| crystal | space group | case | theory | remark | surface energy [J/m2] |
|---|---|---|---|---|---|
| SrCu₂GeSe₄(001) | I4̄2m | - | r²SCAN | - | 0.25 |
| Ba5Sn2O9 | C2 | (20-1) surface, another cut | r²SCAN | may be polar | 0.76 |